First-principles data

Formula & System & Theory & Remark & Result \\
\hline
aqueous cleavage of the Si-N bond of Si(SiH3)(NH2)2-NHSiH3 (a cluster model of silicon-rich nitride) by water & associative mechanism, in pure water, 3 extra water molecules treated explicitly & ωB97M-V/C-PCM//B3LYP-D4 & this method missed its lab check; ωB97M-V's Si-N barriers are far below those from measured etch rates & Δ‡G at 25 °C (greatest increase from the reactants or any preceding local minimum) 76.8 kJ mol⁻¹; log10 of the Eyring rate constant per bond (s⁻¹) in pure water at 25 °C -0.7 \\
aqueous cleavage of the Si-Si bond of Si(OSiH3)(SiH3)(OH)-SiH3 (a cluster model of silicon with oxygen) by HF2⁻ & microsolvated by 3 extra waters, 1 mol/L etchant, associative route & ωB97M-V/C-PCM//B3LYP-D4 & this method missed its lab check & Δ‡G at 25 °C (greatest increase from the reactants or any preceding local minimum) 49.8 kJ mol⁻¹; base-10 logarithm of the per-bond Eyring rate in s⁻¹ at 25 °C and an etchant concentration of 1 mol L⁻¹ 4.1 \\
aqueous Si-O scission with the HF/H$_{3}$O⁺ pair as the etchant (Si(OSiH$_{3}$)(OH)$_{2}$-OH cluster for SiO$_{2}$) & explicit solvation by 3 extra waters, 1 molar etchant in preassociated form, associative channel & ωB97M-V/C-PCM//B3LYP-D4 & this method missed its lab check & Δ‡G at 25 °C (greatest increase from the reactants or any preceding local minimum) 72.3 kJ mol⁻¹; log10 of the per-bond transition state theory rate in s⁻¹ at 25 °C with 1 M preformed etchant complex 0.1 \\
HF$_{2}$⁻-mediated Y–O bond scission in the Y$_{2}$O$_{3}$ model cluster Y(OH)$_{2}$(H$_{2}$O)-OY(OH)$_{2}$(H$_{2}$O) in water & 3 additional explicit waters, etchant concentration 1 mol/L, via initial coordination of the entering group to the metal & r²SCAN-D4/SMD//B3LYP-D4 & this method missed its lab check; the metal has fewer neighbors than in many solids, so may react far more easily than its film; the metal may hold too few waters; ωB97M-V's barriers on metals are below measured ones; forms with a further bridge, which can be much lower, were left out & Δ‡G at 25 °C (greatest increase from the reactants or any preceding local minimum) 38.9 kJ mol⁻¹; base-10 logarithm of the per-bond Eyring rate in s⁻¹ at 25 °C and an etchant concentration of 1 mol L⁻¹ 6.0 \\
Si–Si bond rupture in aqueous medium with HF as the etching species (silicon represented by the cluster SiH(SiH$_{3}$)$_{2}$–SiH$_{3}$) & associative alternative to the lowest reaction path identified, at 1 M etchant with 3 more explicit waters & ωB97M-V/SMD//B3LYP-D4 & this method missed its lab check & Δ‡G at 25 °C (greatest increase from the reactants or any preceding local minimum) 119.9 kJ mol⁻¹ \\
the aqueous cleavage of the Si-O bond of Si(CH3)2F-OSiH3 (a cluster model of a low-k organosilicate) by HF2⁻ & 3 further explicit waters, etchant at 1 mol/L, associative path & ωB97M-V/SMD//B3LYP-D4 & this method missed its lab check & Δ‡G at 25 °C (greatest increase from the reactants or any preceding local minimum) 59.3 kJ mol⁻¹; base-10 logarithm of the per-bond Eyring rate in s⁻¹ at 25 °C and an etchant concentration of 1 mol L⁻¹ 2.4; common logarithm of the per-bond second-order rate constant k$_{2}$ in L mol⁻¹ s⁻¹ (Eyring theory, 25 °C, infinite dilution) 2.4 \\
the aqueous cleavage of the Si-O bond of Si(OSiH3)(CH3)2-OSiH3 (a cluster model of a low-k organosilicate) by acid hydrolysis with H3O⁺ & 3 further explicit waters, etchant at 1 mol/L, associative path & r²SCAN-D4/SMD//B3LYP-D4 & this method missed its lab check; probably too high, as the hydronium must stay beside the bond & Δ‡G at 25 °C (greatest increase from the reactants or any preceding local minimum) 90.4 kJ mol⁻¹; base-10 logarithm of the per-bond Eyring rate in s⁻¹ at 25 °C and an etchant concentration of 1 mol L⁻¹ -3.0 \\
the aqueous cleavage of the Si-Si bond of Si(OH)-Si under the dimer of a nine-atom cage cut from Si(100) and capped with H (a cluster model of silicon) by HF & 3 further explicit waters, etchant at 1 mol/L, associative path & LC-ωPBE-D3(BJ)/SMD//B3LYP-D4 & this method missed its lab check & Δ‡G at 25 °C (greatest increase from the reactants or any preceding local minimum) 93.8 kJ mol⁻¹; base-10 logarithm of the per-bond Eyring rate in s⁻¹ at 25 °C and an etchant concentration of 1 mol L⁻¹ -3.6 \\
Si–N bond-breaking reaction between H$_{2}$SO$_{4}$ and Si(NH$_{2}$)$_{3}$-NH$_{2}$ (silicon nitride in the cluster approximation) under aqueous conditions & 3 additional explicit water molecules, 1 M preassociated etchant, alternative associative pathway, not the lowest path found & PBE0-D3(BJ)/SMD//B3LYP-D4 & this method missed its lab check; ωB97M-V's Si-N barriers are far below those from measured etch rates & Δ‡G at 25 °C (greatest increase from the reactants or any preceding local minimum) 40.4 kJ mol⁻¹ \\
low-k OSG Si-C hydrolysis (aqueous, ethylenediamine-assisted, cluster model Si(OSiH$_{3}$)$_{3}$-CH$_{3}$) & microsolvated by 3 extra waters, 1 mol/L etchant, associative route & ωB97M-V/SMD//B3LYP-D4 & this method missed its lab check & Δ‡G at 25 °C (greatest increase from the reactants or any preceding local minimum) 154.7 kJ mol⁻¹; base-10 logarithm of the per-bond Eyring rate in s⁻¹ at 25 °C and an etchant concentration of 1 mol L⁻¹ -14.3; common logarithm of the per-bond second-order rate constant k$_{2}$ in L mol⁻¹ s⁻¹ (Eyring theory, 25 °C, infinite dilution) -14.3 \\
water attack on cluster-modeled SiCN (Si(OH)$_{3}$-N(CH$_{3}$)$_{2}$) with Si-N bond rupture in aqueous solution & pure water, 3 explicit water molecules added, associative alternative to the lowest pathway identified & ωB97M-V/C-PCM//B3LYP-D4 & this method missed its lab check; ωB97M-V's Si-N barriers are far below those from measured etch rates & Δ‡G at 25 °C (greatest increase from the reactants or any preceding local minimum) 49.5 kJ mol⁻¹ \\
the aqueous cleavage of the Si-N bond of SiF3-NH2 (a cluster model of silicon nitride) by HF & 3 further explicit waters, etchant at 1 mol/L, associative path & LC-ωPBE-D3(BJ)/SMD//B3LYP-D4 & this method missed its lab check; ωB97M-V's Si-N barriers are far below those from measured etch rates & Δ‡G at 25 °C (greatest increase from the reactants or any preceding local minimum) 76.9 kJ mol⁻¹; base-10 logarithm of the per-bond Eyring rate in s⁻¹ at 25 °C and an etchant concentration of 1 mol L⁻¹ -0.7 \\
OH⁻-mediated Ge–Si bond scission in the SiGe model cluster GeF$_{3}$-SiH$_{3}$ in water & microsolvated by 3 extra waters, 1 mol/L etchant, associative route & LC-ωPBE-D3(BJ)/SMD//B3LYP-D4 & this method missed its lab check; ωB97M-V's barriers for Ge and SiGe are far above those from measured etch rates & Δ‡G at 25 °C (greatest increase from the reactants or any preceding local minimum) 160.5 kJ mol⁻¹; base-10 logarithm of the per-bond Eyring rate in s⁻¹ at 25 °C and an etchant concentration of 1 mol L⁻¹ -15.3 \\
the aqueous cleavage of the Si-N bond of SiH2(NH2)-NHSiH3 (a cluster model of hydrogen-rich nitride or polysilazane) by water (helped by H3PO4) & 3 further explicit waters, etchant at 1 mol/L, an alternative to the lowest path found, associative path & ωB97M-V/C-PCM//B3LYP-D4 & this method missed its lab check; rough, as a constrained structure stands in for a saddle; ωB97M-V's Si-N barriers are far below those from measured etch rates & Δ‡G at 25 °C (greatest increase from the reactants or any preceding local minimum) 25.8 kJ mol⁻¹ \\
water attack on cluster-modeled GaP (Ga(OH)$_{2}$(H$_{2}$O)-PH$_{2}$) with Ga-P bond rupture in aqueous solution & 1 further explicit water, in pure water, hydrolysis & LC-ωPBE-D3(BJ)/SMD//B3LYP-D4 & this method missed its lab check; the metal has fewer neighbors than in many solids, so may react far more easily than its film; the metal may hold too few waters; ωB97M-V's barriers on metals are below measured ones & Δ‡G at 25 °C (greatest increase from the reactants or any preceding local minimum) 60.7 kJ mol⁻¹; log10 of the Eyring rate constant per bond (s⁻¹) in pure water at 25 °C 2.2 \\
HF$_{2}$⁻-mediated Si–Ge bond scission in the SiGe model cluster SiH$_{2}$(OH)-Ge(SiH$_{3}$)$_{3}$ in water & microsolvated by 3 extra waters, 1 mol/L etchant, associative route & LC-ωPBE-D3(BJ)/SMD//B3LYP-D4 & this method missed its lab check; rough, as its top isn't a saddle; ωB97M-V's barriers for Ge and SiGe are far above those from measured etch rates & Δ‡G at 25 °C (greatest increase from the reactants or any preceding local minimum) 62.9 kJ mol⁻¹; base-10 logarithm of the per-bond Eyring rate in s⁻¹ at 25 °C and an etchant concentration of 1 mol L⁻¹ 1.8 \\